layered hexagonal GaN doped with 8.33 cat% Nd, held flat, stress-free, Ga44Nd4N48 SQS supercell, one configuration
functional: LDA
remark: not checked against measurements
a lattice parameter: 3.353 angstrom
lattice parameter c: 4.712 angstrom

layered hexagonal AlN doped with 8.33 cat% Cr, held flat, stress-free, Al44Cr4N48 SQS supercell, one configuration
functional: r²SCAN
remark: not checked against measurements
a lattice parameter: 3.313 angstrom
lattice parameter c: 4.130 angstrom

Mg-Ge co-doped wurtzite GaN with 16.7% Mg and 16.7% Ge on the cation sites, stress-free, Ga32Mg8Ge8N48 SQS supercell, one configuration
functional: HSE06
remark: not checked against measurements
a lattice parameter: 3.203 angstrom
lattice parameter c: 5.185 angstrom

wurtzite AlN with Y on 8.33% of the cation sites, (0001) film at -1% biaxial strain, one quasi-random Al44Y4N48 cell
functional: r²SCAN+rVV10
remark: not checked against measurements
a lattice parameter: 3.135 angstrom
lattice parameter c: 5.055 angstrom

rocksalt-structured ZnO with substitutional Cd at a cation fraction of 33.3%, stress-free, Zn32Cd16O48 SQS supercell, one configuration
functional: GGA-PBEsol
remark: not checked against measurements
a lattice parameter: 4.430 angstrom

wurtzite polymorph of AlN with 2.08 vacancies per 100 cation sites charge-balanced by 2.08 vacancies per 100 N sites, relaxed lattice, Al47N47 simulation cell
functional: r²SCAN
a lattice parameter: 3.119 angstrom
lattice parameter c: 4.985 angstrom

Mg-Ta co-doped wurtzite AlN with 25% Mg and 12.5% Ta on the cation sites, (0001) layer biaxially strained by -2%, one Al30Mg12Ta6N48 quasirandom cell, no configurational averaging
functional: r²SCAN+rVV10
remark: not checked against measurements
a lattice parameter: 3.153 angstrom
lattice parameter c: 5.140 angstrom

rock salt AlN with Ca on 4.17% of the cation sites and V on 2.08% of the cation sites, stress-free, one quasi-random Al45Ca2VN48 cell
functional: r²SCAN+rVV10
remark: not checked against measurements
a lattice parameter: 4.078 angstrom

rutile (100) TiO2/GeO2 SL, alternating 5 and 1 cation planes, zero stress, space group P2/m, ideal rutile axes
functional: LDA
remark: not checked against measurements
unit cell parameter a: 4.534 angstrom
cell parameter along the b axis: 4.527 angstrom
c: 2.906 angstrom
Vf.u.: 29.82 Å3
largest absolute difference between a cell angle and 90°: 0.2 °

layered hexagonal (held flat) GaN with Gd on 4.17% of the cation sites, stress-free, one quasi-random Ga46Gd2N48 cell
functional: LDA
remark: not checked against measurements
a lattice parameter: 3.311 angstrom
lattice parameter c: 4.674 angstrom

Ba-doped Sr3Ti2O7 (Ruddlesden-Popper phase, 4 Sr replaced per 2 formula units), lowest arrangement found, stress-free, space group I4/mmm, the ideal Ruddlesden-Popper cell's axes a ≤ b
functional: LDA
remark: not checked against measurements
unit cell parameter a: 3.908 angstrom
cell parameter along the b axis: 3.908 angstrom
c: 20.809 angstrom
Vf.u.: 158.91 Å3
mean interoctahedral B–X–B bond angle: 178.2 °

BaRu2Ge2 (Fddd), axes a < b < c
functional: r²SCAN
unit-cell parameter a: 6.483 angstrom
unit-cell edge length b: 10.572 angstrom
c: 12.608 angstrom